Computed values

PbMnF6 (Fm-3m) by r²SCAN+U => ΔE to next VB (same spin) 0.75 eV
AuIn<sub>2</sub>Yb (Cmcm, #63) by r2SCAN meta-GGA => absorptive part of the interband relative permittivity at 3 eV 15, absorptive part of the interband relative permittivity at 5 eV 4.7
Ho<sub>3</sub>Li<sub>4</sub>TbTe<sub>8</sub> (R-3m, #166) by r²SCAN+rVV10 => energy separation between the two highest valence bands 0.00 eV
HoP<sub>2</sub>Ru<sub>2</sub> (I4/mmm, #139) by r2SCAN meta-GGA => average interband ε₂ between 800 and 2500 nm 22
CrZnAl2 (I4/mmm) by r2SCAN meta-GGA => volume per atom 14.6 Å³/atom
ordered K<sub>0.8</sub>Na<sub>0.2</sub>Cl (R-3m, #166) by r²SCAN+rVV10 => m<sub>e</sub>* (DOS) 0.44 mₑ, N<sub>c</sub> at 300 K 7.3e+18 per cm³, CB1–CB2 separation 0.45 eV, m<sub>h</sub> 10 mₑ, hole density-of-states effective mass 8.5 mₑ, effective DOS N<sub>v</sub> (T = 300 K) 6.2e+20 per cm³
CoSe<sub>2</sub>Ta (P2<sub>1</sub>/c, #14) by r²SCAN+rVV10 => Drude plasma frequency 0.43 eV, root mean square (RMS) electron velocity on the Fermi surface 1.42 ×10⁵ m/s, figure of merit ρ<sub>0λ</sub> 408 ×10⁻¹⁶ Ω m², lowest plasma frequency ω<sub>p</sub> 0.35 eV, highest plasma frequency ω<sub>p</sub> in any direction 0.53 eV, ρλ product along the best axis 291 ×10⁻¹⁶ Ω m²
C15 Zn<sub>2</sub>Zr (Fd-3m, #227) by r2SCAN meta-GGA => bare Drude plasma energy 4.16 eV, lowest plasmon excitation energy 14.49 eV, plasmonic FOM (−Re ε/Im ε) at 633 nm 0.31, fraction of incident sunlight absorbed by an opaque specimen 41 %, daylight transmittance of a 10 nm film 30 %, average interband ε₂ between 800 and 2500 nm 40
NbRhPt (Cmcm) by r2SCAN meta-GGA => E<sub>form</sub> -0.64 eV/atom
GeIrMgRh (F-43m, #216) by r2SCAN meta-GGA => average net Bader charge per Mg atom 1.63 e, average net Bader charge per Rh atom -0.74 e, average net Bader charge per Ir atom -1.32 e, average net Bader charge per Ge atom 0.43 e
C<sub>8</sub>H<sub>16</sub>Au<sub>2</sub>N<sub>8</sub>Zn (C2/m, #12) by r²SCAN+rVV10 => average net Bader charge per Zn atom 1.29 e, average net Bader charge per Au atom 0.29 e, average net Bader charge per C atom 0.59 e, average net Bader charge per N atom -1.27 e, average net Bader charge per H atom 0.22 e
Ag<sub>2</sub>Cl<sub>5</sub>Na (Cmcm, #63) by r²SCAN+rVV10 => electron band mass 1.30 mₑ
GaNiRuV (I-4m2, #119) by r2SCAN meta-GGA => gallium electric field gradient (V<sub>zz</sub>) 1.73 ×10²¹ V/m², Ga quadrupolar asymmetry parameter η<sub>Q</sub> 0.00, magnitude of C<sub>Q</sub>(Ga) 7.14 MHz, highest nuclear quadrupole resonance frequency of gallium 3.57 MHz
Cl<sub>6</sub>Cs<sub>4</sub>Sn (R-3c, #167) by r²SCAN+rVV10 => tin electric field gradient (V<sub>zz</sub>) -0.44 ×10²¹ V/m², Sn quadrupolar asymmetry parameter η<sub>Q</sub> 0.00, chlorine electric field gradient (V<sub>zz</sub>) 5.11 ×10²¹ V/m², Cl quadrupolar asymmetry parameter η<sub>Q</sub> 0.19, magnitude of C<sub>Q</sub>(Cl) 10.1 MHz, highest nuclear quadrupole resonance frequency of chlorine 5.08 MHz
CuHf<sub>2</sub>Mn (P4/mmm, #123) by r2SCAN meta-GGA => net magnetization 0.48 Bohr magnetons per atom
Cl<sub>18</sub>Nb<sub>6</sub>Tl<sub>2</sub>V (R-3, #148) by r²SCAN+U => Tl 6s orbital occupancy per atom 2.0, DOS-weighted average of E − E<sub>VBM</sub> over occupied Tl 6s states -5.26 eV, Tl 6p orbital occupancy per atom 0.6, Nb 4d orbital occupancy per atom 3.7, DOS-weighted average of E − E<sub>VBM</sub> over occupied Nb 4d states -3.20 eV, V 3d orbital occupancy per atom 3.5